- orthorhombic La2OS2 (010) in Cmc21, #36, film 7.6 angstroms in thickness: MVS ionization potential (IP) 5.12 eV
- monoclinic InGaSe3 in P21/m, #11, two-dimensional crystal, 2 monolayers: HSE12 ionization potential (IP) 6.79 eV
- Cs2RbScF6, (110)-oriented slab, slab thickness of about 13 Å, indexed in the ordered cell, F atoms nearest the surface replaced with Br: HISS+SOC ionization potential (IP) 5.92 eV
- LiBeAs in P63mc, (11-20) surface, 5.8 Å film: r2SCAN ionization potential (IP) 4.62 eV
- tetragonal BaIn2Te4 (100) in I422, #97, film 4.2 angstroms in thickness: HSE06 ionization potential (IP) 5.90 eV
- SnGeSe2, two-dimensional crystal: vdW-DF-cx ionization potential (IP) 4.33 eV
- anatase hafnium oxide (110), film 4.2 angstroms in thickness: r2SCAN ionization potential (IP) 5.57 eV
- monoclinic Y5ScN6 (010) in C2/m, #12, film 15.3 angstroms in thickness: r2SCAN ionization potential (IP) 2.60 eV
- LiC2HO2 in P-1, (010) surface, 14.1 Å film: HSE12 ionization potential (IP) 7.63 eV
- monoclinic Sn3Se4 (001) in C2/m, #12, film 6.2 angstroms in thickness: TM ionization potential (IP) 4.92 eV
- rhombohedral Ba4N2HBr (11-20) in R-3m, #166, film 10.0 angstroms in thickness: r²SCAN+D3(BJ)-ATM ionization potential (IP) 2.25 eV
- trigonal Mg2CdHgSe4 (11-20) in P3m1, #156, film 4.3 angstroms in thickness: N12 ionization potential (IP) 5.70 eV
- monoclinic TiVO4 (010) in P21/m, #11, film 3.7 angstroms in thickness: PBEsol ionization potential (IP) 4.81 eV
- ScSe2, substitutional yttrium impurity at the scandium site in a sheet, 1 out of 12: PBEsol ionization potential (IP) 5.95 eV
- orthorhombic Ga5P2Sb3 (010) in Imm2, #44, film 10.3 angstroms in thickness: r2SCAN ionization potential (IP) 4.92 eV
- monoclinic SrReO3 (110) in C2/m, #12, film 15.6 angstroms in thickness: LDA ionization potential (IP) 3.70 eV
- Li3SbNi2O6 in C2/m, (010) surface, 4.5 Å film: HISS ionization potential (IP) 6.64 eV
- cubic Cr4SnS8 (001) in F-43m, #216, film 10.0 angstroms in thickness: HSE06 ionization potential (IP) 6.10 eV
- Sr2AlGeP in P21/m, (010) surface, 8.5 Å film: LDA ionization potential (IP) 2.60 eV
- trigonal Cd2SSe (11-20) in P3m1, #156, film 6.3 angstroms in thickness: PBEsol ionization potential (IP) 5.94 eV
- rhombohedral Cd4ZnSe2Te3 (11-20) in R3m, #160, film 8.8 angstroms in thickness: HSE06 ionization potential (IP) 5.98 eV
- orthorhombic bismuth ferrite (100), film 11.1 angstroms in thickness: r²SCAN+rVV10 (remark: not the ground state) ionization potential (IP) 5.33 eV
- rhombohedral Ba2AuP (11-20) in R-3m, #166, film 13.9 angstroms in thickness: HSEsol+SOC ionization potential (IP) 3.49 eV
- Bi2Te2Se in P21/m, (010) surface, 8.7 Å film: HISS ionization potential (IP) 5.96 eV